First-principles data

When CuAu₂ (I4/mcm) is calculated with hybrid DFT (HSE06), the calculated energy gap is 0.00 eV.